[r2SCAN with HSE06 band edges] tetragonal perovskite TiBaO3, point defect Ga(Ti), Δμ_i = 0 for all elements, relative to the elemental phases (remark: the perfect host is probably unstable at 0 K; not checked against measurements): formation energy with Fermi level in mid gap = 5.12 eV, most stable charge with Fermi level in mid gap = -1 e